compound & space group & system & theory & remark & result \\
\hline
2H-molybdenum disulfide & P6$_3$/mmc, #194 & pair made of sulfur-site carbon and sulfur-site chlorine, 2H phase, experimental lattice constants, charge state -1, C_3v symmetry & HSE06 & - & ⟨d(C–Mo)⟩ over 3 Mo neighbors of the defect C 1.985 Å \\
gallium nitride (GaN) & - & pair made of a vacancy on the nitrogen sublattice and interstitial hydrogen, charge +2, C3v symmetry, local vibrational mode: the 2nd highest of 2 & RPBE at r²SCAN's lattice & the H fills the vacancy; may lie within the host's longitudinal optical band & harmonic wavenumber for a supercell of 72 lattice sites with single-k-point sampling 741 1/cm \\
w-Al$_{0.67}$Sc$_{0.33}$N:La with La at 16.7% of cation sites & - & (0001) layer, +1% biaxial strain, one quasi-random Al$_{24}$Sc$_{16}$La$_8$N$_{48}$ structure, lowest polarization-inversion path found with no constraint on the path, 48 formula units & HSE06 on r²SCAN+rVV10 geometries & - & computed energy gap (at the transition state) 3.4 eV \\
cassiterite (tin dioxide) & - & pair made of tin-site zinc and a vacancy on the oxygen sublattice, q = 0 & r2SCAN & such values missed their lab check & initial-state O 1s core-level shift ΔE$_B$ with respect to the perfect crystal for the atom at 3.8 Å from the defect centre 0.47 eV; initial-state O 1s core-level shift ΔE$_B$ with respect to the perfect crystal for the atom at 3.9 Å from the defect centre 0.45 eV; initial-state O 1s core-level shift ΔE$_B$ with respect to the perfect crystal for the atom at 4.1 Å from the defect centre 0.17 eV \\